Simulation summary

[r2SCAN+SOC] triclinic Y₂AlInI₈ (P-1, #2) (remark: doubtful: it includes the strain energy of another functional's geometry): excess enthalpy over a mechanical mixture of C2/m YAlI₄ and C2/m YInI₄ = 2.579 meV atom⁻¹